Q: What does RPBE give for SnSi3(100) surface (space group Pmma) (7.9 Å film, hydrogen-capped)?
A: The IP is 4.61 eV.

Q: What does DFT (PBEsol) give for a film with its surfaces parallel to the (100) planes of barium hydride chloride (BaHCl) (about 9 Å thick, with Sr for the outermost Ba)?
A: The thickness between the outermost atoms is 6.503 Å and the substituent–host NN distance in the slab is 2.357 Å.

Task: estimate the DFT (PBEsol) result for Ni2GeSi(010) surface (space group P21/m) (3.4 Å film).
Answer: electron work function 4.59 eV

Q: What does DFT (PBEsol) give for a Zn-on-Co substitution (Zn_Co) in RuCo2NiSi8 (space group P4/mmm) (1 in 4)?
A: The substitutional energy is 2.32 eV.

Q: What does r²SCAN+SOC give for Th4Al7Zn (space group P2/m) (far pair) (remark: doubtful: it includes the strain energy of another functional's geometry)?
A: The defect pairing energy (negative when pairing is favourable) is 0.001 eV.

Q: What does DFT (PBEsol) give for a sheet of GaSe?
A: The electron affinity is 3.80 eV.

Task: estimate the DFT (PBEsol) result for a neutral vacancy on the Bi sublattice (V_Bi) in silver bismuth disulfide (AgBiS2) (space group R-3m) (28-atom cell).
Answer: average nearest-neighbor outward relaxation at the defect site 0.243 Å and maximum host-atom displacement 0.292 Å

Q: What does r2SCAN meta-GGA give for the (010) surface of K4HfCS6 (space group Imm2) (5.7 Å film)?
A: The computed lowest direct band-gap energy E_dir is 2.242 eV.